Computed values

[the study of a defect (r2SCAN, against HSE06's band edges)] BeAl2S4 [Fd-3m], interstitial H: E_form (mid-gap Fermi level, growth conditions favoring the defect) = 1.77 eV
[the study of a defect (r2SCAN+rVV10, against HSE06's band edges)] Cd2PdF6 [Cmce, No. 64], H_i center: E_form (mid-gap Fermi level, growth conditions favoring the defect) = 2.06 eV
[the study of a defect (r2SCAN, against HSE06's band edges, with one trapped carrier's self-interaction removed)] Ca3Sb2 [Pnma], interstitial H: E_form (mid-gap Fermi level, growth conditions favoring the defect) = 0.48 eV
[the study of a defect (r2SCAN+rVV10, against HSE06's band edges)] Li3LuI6 [C2/m, No. 12], Te_I center: E_form (mid-gap Fermi level, growth conditions favoring the defect) = 0.87 eV, luminescence peak position = 2.01 eV, classical capture barrier height in the configuration coordinate diagram = 1.39 eV
[the study of a defect (r2SCAN, against HSE06's band edges, with one trapped carrier's self-interaction removed)] AgBiW2O8 [I-4], Nb on W's site: E_form (mid-gap Fermi level, growth conditions favoring the defect) = 0.22 eV, photon energy at the acceptor emission maximum = 2.29 eV, classical capture barrier height in the configuration coordinate diagram = 1.67 eV
[the study of a defect (r2SCAN, against HSE06's band edges)] AgZn2InTe4 [I-42m, No. 121], H_i center: E_form (mid-gap Fermi level, growth conditions favoring the defect) = 1.81 eV, formation energy of interstitial H⁺ with the Fermi level at the valence band maximum = 1.08 eV
[the study of a defect (r2SCAN, against HSE06's band edges)] Y2TeS2 [Immm], interstitial H: E_form (mid-gap Fermi level, growth conditions favoring the defect) = 1.75 eV
[the study of a defect (r2SCAN+rVV10, against HSE06's band edges, with one trapped carrier's self-interaction removed)] KYTe2 [R-3m, No. 166], Sb_Te center: E_form (mid-gap Fermi level, growth conditions favoring the defect) = 0.70 eV, luminescence peak position = 0.95 eV, classical capture barrier height in the configuration coordinate diagram = 0.69 eV